| Crystal | Space group | Functional | net magnetic moment μ [μ_B/atom] |
|---|---|---|---|
| orthorhombic ZnSnN2 | Pna21 | r2SCAN+rVV10 | 0.0 |
| Mg2Zn3Sn2 | No. 160 | r2SCAN+rVV10 | 0.0 |